{"formula": "NbNi4", "sg": "R-3m", "xc": "BEEF-vdW", "average DOS within approximately ±0.2 eV of the Fermi level [states/eV per atom]": 1.563, "spin polarization ratio near the Fermi energy [%]": -57.23, "max. atomic spin moment ms [μ_B]": 0.619}
{"formula": "Pt2Cu3Ga2", "sg": "R3m", "case": "+3% [0001] uniaxial strain", "xc": "r2SCAN-L", "average DOS within approximately ±0.2 eV of the Fermi level [states/eV per atom]": 0.406}